Simulation summary

Q: What does DFT-PBE give for perovskite YScO3 ((001) biaxial strain, ε = +3%)?
A: The hole eff. mass (directional harmonic avg.) is 1.101 m_e, the elastic strain energy is 18.82 meV atom⁻¹ and the average in-plane stress (σxx + σyy)/2 (tensile > 0) is 7.949 GPa.

Q: What does DFT-r2SCAN give for Ga7BP8 (No. 6)?
A: The hole eff. mass (directional harmonic avg.) is 0.297 m_e.

Task: estimate the DFT-PBEsol result for SrBiO2I (No. 63) (uniaxially strained by -1.5% along [100], zero transverse strain).
Answer: hole eff. mass (directional harmonic avg.) 1.559 m_e, elastic strain energy 1.660 meV atom⁻¹ and σ_uniaxial (tensile > 0) -1.617 GPa

Task: estimate the DFT-r2SCAN result for SnGeSb4S8 (No. 166) (remark: doubtful).
Answer: hole eff. mass (directional harmonic avg.) 0.503 m_e

Q: What does DFT-r2SCAN give for HfSi3C4 (P3m1) (at 20 GPa)?
A: The hole eff. mass (directional harmonic avg.) is 2.357 m_e.

Q: What does PBE+D3 give for monoclinic In2Ge2O7 (at a pressure of 3 GPa) (remark: doubtful)?
A: The hole eff. mass (directional harmonic avg.) is 1.255 m_e.

Task: estimate the DFT-PBEsol result for Hg2Mg3S4Se (R3m) (remark: doubtful: the gap is so narrow that the bands may be inverted).
Answer: hole eff. mass (directional harmonic avg.) 0.172 m_e

Q: What does DFT (LDA) give for ordered Sn0.2Si0.8C (No. 160)?
A: The hole eff. mass (directional harmonic avg.) is 0.617 m_e.

Task: estimate the PBE+D3 result for BiAsN2F2 (No. 15) (remark: doubtful: the k-points may have missed a band edge, or a crossing of bands).
Answer: hole eff. mass (directional harmonic avg.) 0.696 m_e

Task: estimate the DFT (LDA) result for K2SnCl6 (No. 225) (uniaxially strained by +2.4% along [110], zero transverse strain) (remark: doubtful).
Answer: hole eff. mass (directional harmonic avg.) 1.158 m_e

Q: What does DFT-PBEsol give for Zn4Te2SSe (No. 38) (at a pressure of 4 GPa)?
A: The hole eff. mass (directional harmonic avg.) is 0.220 m_e.

Task: estimate the DFT-PBEsol result for HfC (No. 186) (remark: doubtful).
Answer: hole eff. mass (directional harmonic avg.) 0.922 m_e